First-principles data

Calculations on acetylacetone (enol) adsorbed on fluorinated bixbyite Y2O3(111), with 3.1 bridging F per nm² (coverage 0.52 per nm², intact) with r²SCAN+rVV10 (remark: at best metastable, as a reacted form is lower in r2SCAN+rVV10) yield an adsorbate net charge from Bader analysis of -0.29 e and a vacuum energy level shift on adsorption of 0.02 eV.